Simulation summary

r2SCAN predicts that AlLi5F8 (space group P4_332) has a net spin moment of 0.00 μB per atom.